First-principles data

Compound; Method; Remark; Work per unit area to separate the interface into two free surfaces [J m⁻²]
film of tetragonal Sn (100) on orthorhombic BaAu2P4 (011); r²SCAN+rVV10; this method failed a lab check: work of separation; 1.01